{"compound": "ZrVRe", "space_group": "Imma", "method": "DFT (PBEsol)", "theoretical band gap [eV]": 0.00}
{"compound": "Sc₂Pd₃Al₃", "space_group": "P4̄m2", "system": "(001)-plane biaxial strain: +2.25%", "method": "DFT-LDA", "theoretical band gap [eV]": 0.00}
{"compound": "KBiTe₂", "space_group": "R3̄m", "system": "(0001)-plane biaxial strain: +0.8%", "method": "r2SCAN meta-GGA", "theoretical band gap [eV]": 1.36}
{"compound": "cubic BaTiO₃", "space_group": "Pm3̄m", "experimental value": "band gap = 3.41 eV (thermal gap from high-temperature equilibrium conductivity (above 600 C), conductivity minimum vs PO2)", "method": "HSE06 hybrid DFT", "theoretical band gap [eV]": 3.04}
{"compound": "Mg3Au", "space_group": "P63/mmc", "system": "-1.6% biaxial strain in the (0001) plane", "method": "DFT (PBEsol)", "theoretical band gap [eV]": 0.00}
{"compound": "SiCO₄", "space_group": "P2", "method": "RPBE", "theoretical band gap [eV]": 6.71}
{"compound": "La₂GaScO₆", "space_group": "R3̄", "system": "keeping the La₂GaAlO₆ lattice", "method": "DFT (PBE)", "theoretical band gap [eV]": 4.63}
{"compound": "KHF₂", "space_group": "I4/mcm", "system": "uniaxial [100] strain of -0.75%", "method": "HSE06@PBE", "theoretical band gap [eV]": 9.82}
{"compound": "PbCdF₄", "space_group": "P4/mmm", "system": "uniaxial [110] strain of +3%", "method": "DFT (PBEsol)", "theoretical band gap [eV]": 2.69}
{"compound": "Ga₂AlB₃P₆", "space_group": "P3m1", "method": "DFT (PBE)", "theoretical band gap [eV]": 0.00}
{"compound": "GeSi7C8", "space_group": "P3m1", "system": "+1% uniaxial strain along [0001]", "method": "PBE0@PBE", "theoretical band gap [eV]": 3.49}
{"compound": "TiBiSc₂O₆", "space_group": "R3", "system": "keeping the TiBiFe₂O₆ lattice", "method": "DFT (PBE)", "remark": "doubtful: so small a gap may close between the k-points", "theoretical band gap [eV]": 0.05}
{"compound": "rock salt SnTe", "experimental value": "band gap = 0.18 eV (NaCl type, 300 K)", "method": "r2SCAN+SOC", "remark": "doubtful: so small a gap may close between the k-points", "theoretical band gap [eV]": 0.10}
{"compound": "Ag₃Sn", "space_group": "P6̄m2", "experimental value": "Ag3Sn (Pmmn): band gap = 0 eV (a metal, no gap)", "method": "DFT-LDA", "theoretical band gap [eV]": 0.00}
{"compound": "SnSSe", "system": "sheet, +2.4% uniaxial strain along a shortest lattice vector", "method": "HSE06@PBE", "theoretical band gap [eV]": 1.54}
{"compound": "wurtzite AlSb", "space_group": "P6₃mc", "experimental value": "AlSb (sphalerite, F-43m): band gap = 1.58 eV (300 K, indirect)", "method": "HSE06@PBE", "theoretical band gap [eV]": 1.64}